Calculations on a bilayer with HfS₂ on top of WS₂ with r2SCAN+rVV10 yield a binding energy between the layers of 15.76 meV/Å^2, a d_interlayer of 3.402 angstrom and a potential step due to the interface dipole of 0.027 eV.
With a dielectric-dependent hybrid with spin–orbit coupling, we obtain for La0.5Y0.5LuO3/PbZr0.25Sn0.75O3 on PbZr0.25Sn0.75O3(001) (remark: this method failed a lab check: barrier for electrons) a conduction band offset ΔEc (positive if lower in La₀.₅Y₀.₅LuO₃) of -2.576 eV.
With r2SCAN, we obtain for TiRu on H-terminated diamond(001) an interfacial energy σ of 2.91 J/m2.
With r2SCAN+rVV10, we obtain for diamond-structured C(110) with an Y(0001) overlayer a vertical distance across the interface of 1.86 angstrom.
With r2SCAN+rVV10 with HSE06 band edges, we obtain for P42/mnm IrO2(101) on Fm-3m PbS(110) (remark: this method failed a lab check: a barrier's change between two metals on one substrate) a ΦBp of 0.27 eV.
Calculations on the Ag(100) (Fm3̄m)/BaHfN₂(001) (P4/nmm) interface with r2SCAN+rVV10 yield a minimum atom–atom distance between film and substrate of 2.48 angstrom and an interface dipole potential step ΔV of 2.95 eV.
Calculations on a bilayer with W₀.₂₅Mo₀.₇₅S₂ on top of MoTeSe with r2SCAN+rVV10 with HSE06 band edges yield a conduction band offset ΔEc (positive if lower in MoTeSe) of 0.080 eV.
Calculations on TiN(001)/Si(001) junction with Pt replacing Ti at the interface (1.35×10¹⁴ per cm²) with r2SCAN (remark: an idealized interface; this method failed its lab check) yield an electron injection barrier at the contact of 0.68 eV and a ΦBp of 0.10 eV.
Calculations on zinc blende-structured SiC(110) with a Zn(0001) overlayer with r2SCAN+rVV10 (remark: this method failed its lab check) yield a W_sep of 1.75 J/m2, a work of adhesion Wad (at most 2γ_metal) of 1.15 J/m2 and a Young contact angle θY of 0 °.
With r2SCAN, we obtain for a CoSi/Si(111) Schottky contact, with Se segregated at the interface an interfacial energy σ of 1.50 J/m2.
Calculations on Si(111)/WSi₂(110) heterointerface with Ge atoms occupying Si sites (0.49×10¹⁴ per cm²) with r2SCAN (remark: the contact is strongly strained; an idealized interface; this method failed its lab check) yield a ΔE_seg (bulk Si → interface) of -0.04 eV and a ΔE_seg (WSi₂ bulk → interface) of -0.93 eV.
With r2SCAN+rVV10 with HSE06 band edges, we obtain for PtSi(011) (Pnma)/XeF₄(100) (P2₁/c) (remark: this method failed a lab check: a barrier's change between two metals on one substrate) a ΦBn of 1.12 eV and a ΦBp of 3.52 eV.
Calculations on I4/mcm Hf2Ge(211) on P63/mmc BaNiO3(11-20) with r2SCAN+rVV10 (remark: this method failed a lab check: work of separation) yield a W_sep of 4.30 J/m2.
Calculations on SrHfO₃/AgNbO₃, coherently strained to (001)-oriented KNbO₃ with a dielectric-dependent hybrid with spin–orbit coupling (remark: this method failed a lab check: barrier for electrons) yield a conduction band offset ΔEc (positive if lower in SrHfO₃) of -2.900 eV.
With HSE06 with spin–orbit coupling, we obtain for InP/Cd0.0625Mg0.9375Se on InP(110) (remark: this method failed a lab check: barrier for electrons) a conduction band offset ΔEc (positive if lower in InP) of 0.675 eV.
Calculations on a CrSi/Si(111) Schottky contact, with Mo segregated at the interface with r2SCAN with HSE06 band edges (remark: this method failed its lab check) yield a ΦBn of 0.33 eV and a ΦBp of 0.79 eV.